Calculated properties

wurtzite GaN, Cd_{Ga}–B_{Ga} pair, charge 0, spin 1/2, about C1 symmetry, nucleus: Ga with 4 N at 1.94 to 2.00 Å, 3.28 Å from the atom with the most spin by PBEsol on HSE06 geometries (remark: the isotropic part lacks core polarization) -> isotropic hyperfine parameter a(⁶⁹Ga) -13.5 MHz, dipolar hyperfine coupling T(⁶⁹Ga) (A∥ = A_iso + 2T) 0.40 MHz
beta-Ga2O3 (C2/m), Be on Ga's site next to Be on Ga's site, charge -1, spin 1/2, on the Ga site with 4 O at a mean 1.84 Å and the Ga site with 4 O at a mean 1.84 Å, about Cs symmetry, nucleus: Ga with 6 O at 1.94 to 2.06 Å, 3.22 Å from the atom with the most spin by r2SCAN on HSE06 geometries (remark: the isotropic part lacks core polarization; in a test radical the isotropic part was over 25% off the all-electron value) -> isotropic hyperfine parameter a(⁶⁹Ga) -2.82 MHz, dipolar hyperfine coupling T(⁶⁹Ga) (A∥ = A_iso + 2T) 0.57 MHz